First-principles data

Crystal, Space group, Case, Functional, "m_loc(P), q = 0, PAW-sphere projection [μ_B]"
MgZn3Se4, "P-43m, cubic", "P_Zn center, alloy with ordered site occupancies", r2SCAN, 0.32
ZrSiO4, I41/amd, P on O's site, r2SCAN, 0.38